Computed values

DFT (r2SCAN) gives SrZnO (Cmcm) a volume per atom of 17 Å³ per atom.

r²SCAN+rVV10 predicts that scandium selenide (Sc3Se4) (No. 12) has a volume per atom of 23 Å³ per atom.

DFT (r2SCAN) predicts that copper scandium oxide (Cu5ScO4) (No. 51) has a volume per atom of 13 Å³ per atom.

r²SCAN+rVV10 predicts that mercury zinc oxide (Hg2ZnO3) (No. 9) has a volume per atom of 15 Å³ per atom.

DFT (r2SCAN) gives Sc2In2N3 (P-3m1) a volume per atom of 16 Å³ per atom.

r²SCAN+U predicts that Cu6SnO8 (Fm-3m) has a volume per atom of 13 Å³ per atom.

r²SCAN+U predicts that strontium titanium tantalum oxide (Sr2TiTaO6) (No. 14) has a volume per atom of 13 Å³ per atom.

r²SCAN+rVV10 predicts that lutetium oxide (Lu3O4) (No. 2) has a volume per atom of 15 Å³ per atom.

DFT (r2SCAN) predicts that Sr2TeO5 (I-4) has a volume per atom of 16 Å³ per atom.

DFT (r2SCAN) gives Au2Ga2SiO4 (No. 1) a volume per atom of 14 Å³ per atom.

DFT (r2SCAN) gives Ge3Si (No. 156) a volume per atom of 22 Å³ per atom.

r²SCAN+rVV10 gives gallium tin oxide (Ga2Sn2O3) (No. 10) a volume per atom of 16 Å³ per atom.